DFT results

Q: What does DFT-HSE06 give for the yttrium–boron complex (YHf–BSi) in zircon-type HfSiO4 (charge -1, spin 1/2, about Cs symmetry, nucleus: O with 1 B at 1.48 Å, 1 Hf at 2.20 Å and 1 Y at 2.44 Å, with the most spin)?
A: The smallest-magnitude principal value of the ¹⁷O hyperfine tensor is 39.5 MHz, the principal component of A(¹⁷O) with the second-largest magnitude is 39.6 MHz, the oxygen-17 hyperfine interaction tensor eigenvalue farthest from zero is -194 MHz and the core-polarisation term of the isotropic ¹⁷O HFCC is 65.9 MHz.

Task: estimate the DFT-HSE06 result for the silicon–scandium complex (SiHf–ScHf) in baddeleyite-type HfO2 (charge -2, spin 1/2, about C1 symmetry, nucleus: O with 3 Hf at 2.06 to 2.15 Å, 2.78 Å from the atom with the most spin).
Answer: smallest-magnitude principal value of the ¹⁷O hyperfine tensor -25.7 MHz, principal component of A(¹⁷O) with the second-largest magnitude -25.8 MHz, oxygen-17 hyperfine interaction tensor eigenvalue farthest from zero -34.0 MHz and core-polarisation term of the isotropic ¹⁷O HFCC 1.52 MHz

Q: What does DFT-HSE06 give for Pt on Zr's site in monoclinic ZrO2 (space group P21/c) (charge +2, spin 1, about C1 symmetry, nucleus: O with 1 Pt at 1.93 Å and 2 Zr at 2.12 to 2.20 Å, 2.66 Å from the atom with the most spin) (remark: a lower, rearranged state exists)?
A: The smallest-magnitude principal value of the ¹⁷O hyperfine tensor is 4.08 MHz, the principal component of A(¹⁷O) with the second-largest magnitude is 5.25 MHz, the oxygen-17 hyperfine interaction tensor eigenvalue farthest from zero is -23.1 MHz and the core-polarisation term of the isotropic ¹⁷O HFCC is 7.44 MHz.

Q: What does DFT-HSE06 give for platinum replacing hafnium (PtHf) in ZrHfO4 (space group Pc, No. 7) (polar orthorhombic phase, Hf and Zr in alternate (001) planes, charge -3, spin 1/2, about C1 symmetry, nucleus: O with 2 Zr at 2.05 to 2.19 Å and 1 Hf at 2.15 Å, 2.64 Å from the atom with the most spin) (remark: this charge is never the stable one)?
A: The smallest-magnitude principal value of the ¹⁷O hyperfine tensor is -23.8 MHz, the principal component of A(¹⁷O) with the second-largest magnitude is -24.1 MHz, the oxygen-17 hyperfine interaction tensor eigenvalue farthest from zero is -66.9 MHz and the core-polarisation term of the isotropic ¹⁷O HFCC is 11.7 MHz.